DFT results

| crystal | case | method | remark | C-H distance in the transition state (breaking bond) [Å] | magnitude of the transition state's imaginary frequency (rigid slab) [cm-1] | net Bader charge on the adsorbate in the transition state [e] | zero-point correction to the forward barrier [eV] |
|---|---|---|---|---|---|---|---|
| reaction MoO2(acac)2* → MoO2(CH3C(O)CHC(CH2)O)(acac)* + H* on Mo(321) precovered with 7.8 H per nm² | 1.67 nm² cell, acac: acetylacetonate | rev-vdW-DF2 | the barrier may be far too high, as the path may not begin at the reactant's lowest pose; further bonds break past the saddle | 1.47 | 903 | -3.20 | -0.13 |